Computed values

interstitial hydrogen in a monoclinic HfO2(010) stack between Pt(111) electrodes, electrode side of interface 1, 3.8 Å from the interface, 9.4×10¹³ /cm² by DFT (r2SCAN) (remark: one site in one model; only metastable here) => distance from the H atom to its nearest bonded neighbour, Pt 1.76 Å, Bader charge on H -0.04 e